Simulation summary

crystal; symmetry; system; functional; remark; workfunction [eV]
SrCuSn2 intermetallic; -; (001) slab, ca. 9 Å thick, outermost tin exchanged for lead; DFT (r2SCAN); -; 3.80
Ni2AuIn4 intermetallic; -; (10-11) slab, thickness: approx. 7 Å, indexing: ordered cell, substitution: Ag for outermost In; hybrid DFT (HSE06); -; 4.08
Ba3Mg2 intermetallic; P4/mmm, tetragonal; (110) face, film 12.1 angstroms in thickness; hybrid DFT (HSE06); -; 2.42
Nb2W2Mo3; C2/m; (001) surface, 21.1 Å film; SG4; -; 3.72
BaMgPdAl intermetallic; R3m, rhombohedral; (11-20) face, film 4.5 angstroms in thickness; mBEEF; -; 3.18
MoPt2Ag intermetallic; P4/mmm, tetragonal; (110) face, film 3.9 angstroms in thickness; HISS+SOC; -; 4.89
Hf2PdNi3Al2 intermetallic; P3m1, trigonal; (11-20) face, film 10.2 angstroms in thickness; r²SCAN+rVV10; -; 4.53
Ag8Al intermetallic; I4/mmm, tetragonal; (001) face, film 6.1 angstroms in thickness; r²SCAN+SOC; -; 4.32
MoSi2-type Ti2Pd; I4/mmm; (101) surface, 14.7 Å film; DFT (r2SCAN); -; 3.23
Sr2Ag2In intermetallic; C2/c, monoclinic; (010) face, film 12.2 angstroms in thickness; rev-vdW-DF2; -; 3.01
L12 MnPd3; Pm-3m; (111) surface, 4.4 Å film; HISS; doubtful; 4.79
Ca3Ag2Ge4 (calcium silver germanide); C2/m, monoclinic; (010) face, film 4.4 angstroms in thickness; DFT (PBEsol); -; 3.50
Pd4Au4Ag intermetallic; -; (100) slab, thickness: approx. 8 Å, indexing: ordered cell, substitution: Cu for outermost Au; DFT (LDA); -; 5.12
WMoGe2Si2; Amm2; (010) surface, 9.2 Å film; DFT (PBEsol); -; 4.42
Zr6C5 (zirconium carbide); C2/m, monoclinic; (110) face, film 4.7 angstroms in thickness; DFT (PBEsol); -; 2.81
CaRuCuSi2; -; (100) film, about 8 Å thick; HSE12s; -; 3.90
Rh2Ni3; R-3m; (10-11) surface, 8.9 Å film; hybrid DFT (HSE06); doubtful; 4.38
arsenopyrite-type iridium pernitride; -; (010) face, film 7.3 angstroms in thickness; DFT (r2SCAN); -; 4.96
Li4BaBi2; R-3m; (10-10) surface, 4.2 Å film; DFT (r2SCAN); doubtful: the cells may differ in a second way, such as a distortion that only some of them made, so their differences needn't come from the stated change; 2.37
Fe3Al2B2; Cmmm; (110) surface, 8.5 Å film; optB88-vdW; -; 4.63
Pt3Ag2 intermetallic; R-3m, rhombohedral; (10-11) face, film 4.8 angstroms in thickness; vdW-DF-C09; doubtful; 5.41
Fe3Al; I4/mmm; (100) surface, 4.0 Å film; hybrid DFT (HSE06); doubtful: the run may have ended in a false, metastable or unconverged electronic or spin state; 4.46
Ag4Zn5 intermetallic; -; (100) slab, approximately 8 Å thick, {110} in cubic notation, with copper replacing the outermost silver; DFT (r2SCAN); -; 4.16
InGa2N2As; Imm2, orthorhombic; (010) face, film 7.3 angstroms in thickness; hybrid DFT (HSE06); -; 3.76
RhPdAs (rhodium palladium arsenide); -; (100) slab, film thickness ~8 Å, plane indexed on the ordered lattice; DFT (PBEsol); -; 4.68
CaZnSn intermetallic; F-43m, cubic; (110) face, film 4.7 angstroms in thickness; DFT (r2SCAN); -; 2.93
Sc2Zn3Al intermetallic; P6_3/mmc, hexagonal; (10-10) face, film 4.5 angstroms in thickness; MS-B86bl; -; 3.45
TiV2C2; R-3m; (11-20) surface, 5.9 Å film; hybrid DFT (HSE06); -; 3.47
MgZn2-type ScTc2; -; (10-10) face, film 9.0 angstroms in thickness; DFT (PBEsol); -; 3.67
Mg3Zr4 intermetallic; I4/mmm, tetragonal; (001) face, film 16.9 angstroms in thickness; DFT (PBEsol); -; 3.50
Au4Ag5In intermetallic; C2/m, monoclinic; (100) face, film 14.5 angstroms in thickness; SG4; doubtful: the k-mesh, or the interpolation on it, may be too coarse; 4.40
Y3CuGa2Al3 intermetallic; P-62m, hexagonal; (10-10) face, film 6.0 angstroms in thickness; r²SCAN+rVV10; -; 3.39